DFT results

Calculations on an isolated pair of neutral N and Tc atoms (lowest electronic state found, relative to the separate atoms) with scalar-relativistic PBE0 (remark: not checked against measurements) yield an interaction energy (0.45 Å apart) of 831.8 eV, an interaction energy (0.5 Å apart) of 617.1 eV, an interaction energy (0.6 Å apart) of 348.9 eV, an interaction energy (0.7 Å apart) of 194.4 eV, an interaction energy (0.8 Å apart) of 105.5 eV and an interaction energy (0.9 Å apart) of 56.19 eV.
Calculations on NH₂-covered Ir(211) (1.09 nm² cell) with RPBE//rev-vdW-DF2 yield a mean formation energy per adsorbate (12.8 per nm², against NH3(g) and H2(g)) of 0.48 eV.
With DFT-r2SCAN, we obtain for an O atom (bonded to 3 In and 1 Zn at 1.95 to 2.26 Å) in amorphous In-Ga-Zn oxide (In:Ga:Zn = 4:1:1) (defect-free, quenched sample 3) (remark: such values missed their lab check; a learned potential made the glass) a quadrupole coupling C_Q of ¹⁷O of -1.95 MHz and a field-gradient asymmetry η of 0.78.
With DFT-HSE06, we obtain for an O atom (bonded to 3 In at 2.05 to 2.25 Å and 1 Hf at 2.26 Å; 0.7 Å into the amorphous In3GaZn2O8 from the interface) in a stack of all-amorphous HfO₂-on-In₃GaZn₂O₈ stack (remark: one small model of the interface) an intrinsic-atomic-orbital (IAO) charge of O (ground state) of -0.82 e.
With transition-state theory on HSE06-D3(BJ)//r2SCAN+rVV10, we obtain for the etch step (*O)2Si(OH)2 + H3PO4(g) → (*O)Si(OH)2(OPO(OH)2) + *OH (H3PO4 breaking the Si-O back bond; once the site has reacted with 1 H2O) on α-cristobalite SiO2(101) with 4.9 single silanols per nm² (1.63 nm² cell) (remark: r2SCAN+rVV10 missed its lab check on barriers; a higher saddle may lie on the way; the saddle may be that of another motion) a log10 of the rate of crossing the barrier in s⁻¹ (from the gas at 1 Torr, per free site, 600 °C) of -0.4, a log10 of the rate constant of crossing the barrier in s⁻¹ (from the adsorbed state, 25 °C) of -10.8, a log10 of the rate constant of crossing the barrier in s⁻¹ (from the adsorbed state, 250 °C) of -1.1 and a log10 of the rate constant of crossing the barrier in s⁻¹ (from the adsorbed state, 600 °C) of 4.1.
Calculations on Al5W (space group P6322) with r2SCAN + defect scattering theory (remark: not checked against measurements; this defect holds the excess only below a site fraction of about 3e-12 at 400 °C; only the initial slope, as a whole at.% may add far less; may not be converged with the cell's size) yield a residual resistivity per at.% of excess W (dilute limit, with Al vacancy as the compensating defect, at the 6g Al site) of 69.0 μΩ cm.
Calculations on the third transition state in the aqueous cleavage of the Si-N bond of Si(NH2)2F-NHSiH3 (a cluster model of silicon nitride) by NH2O⁻ (3 further explicit waters, etchant at 1 mol/L, associative path; at this point: Si-O forms) with ωB97M-V/SMD//B3LYP-D4 yield a Si-N Wiberg bond order (bond to the leaving group) of 0.68, an intrinsic atomic orbital charge on the central Si of 1.78 e, an intrinsic atomic orbital charge on the leaving N of -1.20 e and a Si-O Wiberg bond order (forming bond) of 0.13.
With HSE06 on r2SCAN geometries, we obtain for an H atom (neighbours Zn at 1.67 Å (which has 3 O), In at 1.84 Å (4 O); nearest O at 2.73 and 2.84 Å) at interstitial H (charge -1; as H on metal; nearest metals Zn at 1.7 Å, In at 1.8 Å, In at 3.1 Å, Zn at 3.1 Å and In at 3.3 Å) in amorphous ternary oxide containing indium and zinc in a mole ratio of 1 to 1 (remark: such values missed their lab check, which had only other elements; a learned potential made the glass; usually not the lowest form at this charge; includes a lasting rearrangement of the glass) a quadrupole coupling C_Q of ²H of 0.085 MHz and a field-gradient asymmetry η of 0.13.